- Sr₂Ag₂Pd₂ZnGe₃ [P2], 2:2 superlattice: HSE03 D(E) averaged from about 0.4 eV below to about 0.4 eV above EF 0.388 states/eV per atom
- LaNiGe₂ [Cmcm]: SevenNet-l3i5 (machine-learned potential) E_f -0.80 eV atom⁻¹
- Ta₂Pd₅Ir₅ [P2/c], 2:2 superlattice: HSE theoretical electronic band gap 0.00 eV
- ZrTiNi2Pd2 [Cmmm], 1 + 1 superlattice: MACE-MPA-0 (machine-learned potential) incompressibility 132 GPa